outward hopping of atomic hydrogen at Si-terminated tetragonal WSi2(112), the most weakly bound atom of an adsorbed layer of 9.7 H atoms/nm² (8 per cell), with the others left on the surface, from its most stable site up to 2.15 Å deep to that on the surface, no tunneling
functional: rev-vdW-DF2 + harmonic transition-state theory
remark: not checked against measurements
log₁₀ k (T = 200 °C, k in s⁻¹): 8.5
log₁₀ k (T = 300 °C, k in s⁻¹): 9.3
log₁₀ k (T = 400 °C, k in s⁻¹): 9.9

subsurface N migration toward the (111) surface of Cu, 2.0 N atoms/nm², from its most stable site up to 2.15 Å deep to that on the surface
functional: rev-vdW-DF2 + harmonic transition-state theory
log₁₀ k (T = 200 °C, k in s⁻¹): 9.3
log₁₀ k (T = 300 °C, k in s⁻¹): 10.0
log₁₀ k (T = 400 °C, k in s⁻¹): 10.4

gas-phase reaction SiI3OCH3 → SiIOCH3 + I2
functional: transition-state theory on r2SCAN-D4//PBE0-D3(BJ) with Lindemann falloff
remark: the same calculation in ωB97M-V missed its lab check on main-group rates; the saddle lies below the separated products; the program warned about an electronic state
log10 k(T, p) in s⁻¹ for T = 300 °C, p = 100 Pa, bath gas N2: -10.5

gas-phase reaction Si(CH3)3(N(CH3)2) → Si(CH2)(CH3)(N(CH3)2) + CH4
functional: transition-state theory on PBE0-D3(BJ) with Lindemann falloff
remark: the same calculation in ωB97M-V missed its lab check on main-group rates
log10 k(T, p) in s⁻¹ for T = 300 °C, p = 100 Pa, bath gas N2: -17.2

gas-phase reaction Al(C2H5)2(hfac) → AlH(C2H5)(hfac) + C2H4, hfac: hexafluoroacetylacetonate
functional: transition-state theory on CCSD(T)//PBE0-D3(BJ) with Lindemann falloff
remark: the same calculation in ωB97M-V missed its lab check on main-group rates
log10 k(T, p) in s⁻¹ for T = 300 °C, p = 100 Pa, bath gas N2: -7.1

gas-phase reaction tmeda → CH3N(CH3)CHCH2 + HN(CH3)2, tmeda: tetramethylethylenediamine
functional: transition-state theory on r2SCAN-D4//PBE0-D3(BJ) with Lindemann falloff
remark: the same calculation in ωB97M-V missed its lab check on main-group rates
log10 k(T, p) in s⁻¹ for T = 300 °C, p = 100 Pa, bath gas N2: -9.3

the gas-phase reaction SiF(CH3)3 → Si(CH2)(CH3)2 + HF
functional: transition-state theory on PBE0-D3(BJ) with Lindemann falloff
remark: the same calculation in ωB97M-V missed its lab check on main-group rates; the saddle lies below the separated products
log10 k(T, p) in s⁻¹ for T = 300 °C, p = 100 Pa, bath gas N2: -16.5

gas-phase reaction AlH3 → AlH + H2
functional: transition-state theory on ωB97M-V//PBE0-D3(BJ) with Lindemann falloff
remark: this method missed its lab check on main-group rates
log10 k(T, p) in s⁻¹ for T = 300 °C, p = 100 Pa, bath gas N2: -13.6

non-crystalline SiBCN with 8 atom % H (represented by Si28B24N54C8H10), reaction B-N + H2 → B-H + H-N of one molecule with one B-N bond, at one 1.46 Å bond picked for a low transition state, with the attacked B bonded to 1 N and 2 C, and the leaving N to 1 B and 2 Si at angles of 98° and 130° to the bond
functional: transition-state theory on r2SCAN+rVV10
remark: not checked against measurements; the glass is a bond-switching model; this glass's gap and easiest reactions may be those of defects; may be several orders of magnitude too high; the attacked bond doesn't fully break; no tunnelling or back reaction
log₁₀ k (k in s⁻¹, from the reactant complex, 25 °C): -10.6
log10(r/s⁻¹) for the per-bond rate r at 25 °C and an equilibrium gas pressure of 1 bar: -12.0

inward diffusion of C at the Al-terminated RuAl(100) surface, 1.4 C atoms/nm², from its most stable site on the surface to that up to 2.15 Å deep
functional: rev-vdW-DF2 + harmonic transition-state theory
remark: not checked against measurements
log₁₀ k (T = 200 °C, k in s⁻¹): -3.5
log₁₀ k (T = 300 °C, k in s⁻¹): -0.6
log₁₀ k (T = 400 °C, k in s⁻¹): 1.4

O diffusion away from the bulk at the Al-terminated Al3Ti(110) surface, the most weakly bound atom of an adsorbed layer of 10.0 O atoms/nm² (7 per cell), with the others left on the surface, from its most stable site up to 2.15 Å deep to that on the surface
functional: r2SCAN+rVV10 + harmonic transition-state theory on rescaled rev-vdW-DF2 geometries and vibrations
remark: not checked against measurements; the layer reconstructs the surface, and other reconstructions may be lower; metastable, as a structure with another adatom moved lies lower; rough, as the saddle is mainly a motion of other atoms
log₁₀ k (T = 200 °C, k in s⁻¹): 5.5
log₁₀ k (T = 300 °C, k in s⁻¹): 6.7
log₁₀ k (T = 400 °C, k in s⁻¹): 7.6

gas-phase reaction Rh(cod)Cp → Rh(cyclo[CH2CH2CHCHCH2CHCHCH]) + CpH, cod: 1,5-cyclooctadiene
functional: transition-state theory on r2SCAN-D4//PBE0-D3(BJ) with Lindemann falloff
remark: the same calculation in ωB97M-V missed its lab check on main-group rates; the saddle lies below the separated products; a ground state's spin is unsure
log10 k(T, p) in s⁻¹ for T = 300 °C, p = 100 Pa, bath gas N2: -15.4

oxygen in-diffusion at Ru(0001), the most weakly bound atom of an adsorbed layer of 5.2 O atoms/nm² (3 per cell), with the others left on the surface, from its most stable site on the surface to that up to 2.15 Å deep
functional: r2SCAN+rVV10 + harmonic transition-state theory on rescaled rev-vdW-DF2 geometries and vibrations
remark: not checked against measurements
log₁₀ k (T = 200 °C, k in s⁻¹): -28.8
log₁₀ k (T = 300 °C, k in s⁻¹): -21.5
log₁₀ k (T = 400 °C, k in s⁻¹): -16.4

hydrogenated amorphous silicon carbonitride (a-SiCN:H, 39 at.% H, Si36N22C28H54 cell), reaction Si-H + HF → Si-F + H2 of one molecule with one Si-H bond, at one 1.47 Å bond picked as typical, with the attacked Si bonded to 1 H and 3 N, and the leaving H to 1 Si
functional: transition-state theory on r2SCAN+rVV10
remark: not checked against measurements; the glass is a bond-switching model; may be several orders of magnitude too high; no tunnelling or back reaction
log₁₀ k (k in s⁻¹, from the reactant complex, 25 °C): -13.3
log10(r/s⁻¹) for the per-bond rate r at 25 °C and an equilibrium gas pressure of 1 bar: -13.4

amorphous CaMgSi2O6, reaction Ca-O + H2O → Ca-OH + H-O of one molecule with one Ca-O bond, at one 2.36 Å bond picked as typical, with the attacked Ca bonded to 6 O, and the leaving O to 1 Si, 1 Mg and 1 Ca at angles of 104° and 129° to the bond
functional: transition-state theory on r2SCAN+rVV10
remark: not checked against measurements; a learned potential made the glass; other bonds change too; may be several orders of magnitude too high; the search is unsure in glasses with a metal; the attacked bond doesn't fully break; no tunnelling or back reaction
log₁₀ k (k in s⁻¹, from the reactant complex, 25 °C): -20.6
log10(r/s⁻¹) for the per-bond rate r at 25 °C and an equilibrium gas pressure of 1 bar: -20.6

H diffusion away from the bulk at the Si-terminated CoSi2(111) surface, 2.0 H atoms/nm², from its most stable site up to 2.58 Å deep to that on the surface, no tunneling
functional: rev-vdW-DF2 + harmonic transition-state theory
remark: not checked against measurements; the thin clean slab is slightly more stable with its upper planes slid
log₁₀ k (T = 200 °C, k in s⁻¹): 11.7
log₁₀ k (T = 300 °C, k in s⁻¹): 11.9
log₁₀ k (T = 400 °C, k in s⁻¹): 12.1